DFT results

Within a learned potential, at 300 K with vibrations, on a structure that the potential relaxed and DFT didn't, Ti<sub>2</sub>NbB<sub>4</sub> (space group No. 44) is found to have a volume at 300 K with vibrations by a learned potential of 9.96 Å³ per atom.